Calculated properties

Compound	Space group	Functional	Remark	Energy of mixing from AgAlTe2 and AgAlSe2 in the I-42d structure [meV/atom]
Ag2Al2TeSe3	C2	WC	doubtful: it includes the strain energy of another functional's geometry	9.638